DFT results

According to rev-vdW-DF2, the band of the O-H stretch of hydrogen-bonded OH bonded to Ru and Si (one mode per cell) at the reacting site before the step O-H* + O-Ru(C5H5)* → (O)2Ru* + CpH (earlier: RuCp2 binds at O-H and loses Cp as CpH) on a-SiO2 (4.1 OH/nm²) (1.5 nm² supercell) (remark: one small patch, and a learned potential made the glass) has a mean length of the stretching bonds of 1.001 Å.